crystal	space group	case	method	lattice thermal conductivity [W/(m K)]	isotopically pure lattice thermal conductivity [W/(m K)]	lattice thermal conductivity in 100 nm grains [W/(m K)]	lattice thermal diffusivity [mm²/s]	isochoric heat capacity [MJ/(m³ K)]	heat capacity weighted anharmonic linewidth percent of frequency
Ba12FeSi3S20	Pm	600 K	r2SCAN+rVV10	0.62	0.62	0.54	0.41	1.51	6.6
orthorhombic LaBO3	-	300 K	r²SCAN	4.1	4.5	3.2	1.8	2.24	2.2
huntite-type TbAl3(BO3)4	-	300 K	r²SCAN	10	10	7.7	3.8	2.69	1.0
Cu3TaTe2Se2	Cmm2	at 600 K	r2SCAN+rVV10	2.3	2.3	1.5	1.3	1.71	4.0